First-principles data

compound & symmetry & case & method & longitudinal modulus used as AMSET input [GPa] \\
\hline
HgBeSe$_2$ & I$\bar{4}$2d & temperature: 600, bands: hse06, carriers: holes, doping: 19 & strained cells' stresses (r2SCAN) & 103 \\